{"formula": "aminated monoclinic HfO₂(001) slab with 3.8 NH₂ and 3.8 OH per nm², both in bridge sites", "case": "F atom (bonded to 2 Hf of the surface) of reacted HF (split into F (on Hf) and H (on N)), θ = 0.95 nm⁻²", "xc": "HSE06 ΔSCF on r2SCAN+rVV10 geometries", "remark": "not checked against measurements; the surface is metastable, as it has a lower form; other products may be lower", "F 1s binding energy minus that of F bonded to H in gaseous HF [eV]": -5.06}
{"formula": "Ru(101̄0) (clean surface)", "case": "ordered monolayer of the phosphonic acid C8H19O3P (R-PO(OH)2 → RPO3H* + ½ H2, R = octyl), 3.49 molecules/nm², 2 per cell", "xc": "BEEF-vdW on rev-vdW-DF2 geometries", "remark": "this kind of calculation missed its lab check; such changes were mostly too negative", "work function difference (coated minus uncoated) [eV]": -1.09}
{"formula": "TS2 (Ga(OH)F(H₂O)-OGa(OH)₂(H₂O) + HCl, Ga–O cleavage, Ga₂O₃ cluster model, aq.)", "case": "3 further explicit waters, etchant at 1 mol/L, its parts already together, a path on which the metal first binds the new group; at this point: Ga-O breaks", "xc": "B3LYP-D4/C-PCM", "imag. freq. (abs. value) [1/cm]": 104}
{"formula": "amorphous In-Ga-O with In:Ga = 1:5", "case": "O atom (bonded to 3 Ga at 1.82 to 2.02 Å), sample 8, generated by quenching, no defect introduced", "xc": "LAK on r2SCAN geometries", "remark": "such values missed their lab check; a learned potential made the glass", "¹⁷O QCC (C_Q) [MHz]": 3.00}
{"formula": "amorphous SiO2 with 4.1 OH per nm²", "case": "etch step (*O)3Si(OH) + HCl(g) + H2O(g) → (*O)3SiCl + H2O(g) + H2O(g) (HCl replacing OH, with H2O as the proton's relay), at a site where one Si atom starts bonded to O at 1.59, O at 1.61, O at 1.64, O at 1.65 Å, 1.45 nm² cell", "xc": "transition-state theory on r2SCAN+rVV10", "remark": "this method missed its lab check on barriers; a higher saddle may lie on the way; one patch of a glass that a learned potential made; one site of one small amorphous model; the products lie above the transition state; the saddle covers only a later part of the step; the surface is metastable, as it has a lower form", "log10 k_ads→TS (s⁻¹) at 25 °C, adsorbed state as reactant": -8.2, "log10 k_ads→TS (s⁻¹) at 250 °C, adsorbed state as reactant": 0.5, "log10 k_ads→TS (s⁻¹) at 600 °C, adsorbed state as reactant": 5.1}
{"formula": "Al₂O₃ (amorphous, 7.2 surface OH per nm²)", "case": "Zr atom (bonded to 4 N, and to O of the surface) of intact adsorbed Zr(NEtMe)4, θ = 0.45 nm⁻²", "xc": "r2SCAN on r2SCAN+rVV10 geometries", "remark": "one small patch, and a learned potential made the glass; the surface is metastable, as it has a lower form; at best metastable, as a reacted form is lower; a bond of the surface opens", "ground-state partial charge on Zr from Bader analysis [e]": 2.37, "QTAIM charge of Zr in the presence of the core hole, including the hole's charge [e]": 2.27, "increase in the adsorbate's Bader electron population with the core hole (an overestimate of the charge transfer)": 0.12}
{"formula": "bare 4H-SiC(11-20)", "case": "N atom (bonded to 2 H and C, and to Si of the surface) of intact adsorbed aniline, coverage 0.93 per nm²", "xc": "PBEsol ΔSCF on r2SCAN+rVV10 geometries", "remark": "not checked against measurements", "N 1s binding energy shift relative to N bonded to 2 H and C in gas-phase aniline [eV]": 0.41}
{"formula": "gas-phase silylation Cu(iPr-amd) + SiH2Cl2 → Cu(SiHCl2) + HiPr-amd", "case": "HiPr-amd: N,N'-diisopropylacetamidine, iPr-amd: N,N'-diisopropylacetamidinate", "xc": "r2SCAN-D4//ωB97X-D3(BJ)", "remark": "not checked against measurements", "ΔH_rxn at 298 K [kJ mol⁻¹]": -15.3}